Simulation summary

orthorhombic Sc2HfNi4Ge2Si2 [Immm] / r²SCAN / elastic constant (C44): 96.1 GPa / elastic constant (C55): 92.5 GPa / elastic constant (C66): 116 GPa
orthorhombic MoCrCoIr [Pmmm] / r²SCAN / elastic constant (C11): 266 GPa / elastic constant (C12): 161 GPa / elastic constant (C13): 158 GPa / elastic constant (C22): 322 GPa / elastic constant (C23): 158 GPa / elastic constant (C33): 338 GPa
monoclinic Y2Ru2Zn2C [C2/m] / r²SCAN / elastic constant (C46): 2.5 GPa
BaZnF4 [Pnma] / r²SCAN / elastic constant (C44): 28.7 GPa / elastic constant (C55): 18.4 GPa / elastic constant (C66): 44.3 GPa